Compound  System  Functional  Remark  lg(k/s⁻¹) at 150 °C, reactant already adsorbed  lg(k/s⁻¹) at 250 °C, reactant already adsorbed  lg(k/s⁻¹) at 350 °C, reactant already adsorbed
bare (110) surface of rutile SnO₂  ligand transfer O* + SOCl2 → O-SOCl* + Cl*, which hands Cl to a top Sn atom (originally bonded to 5 O), 1.29 nm^2 surface supercell  transition-state theory on HSE06-D3(BJ)//r2SCAN+rVV10  not checked against measurements; a barrierless path may exist; a lower path may exist; sensitive to the slab's thickness  11.3  11.5  11.6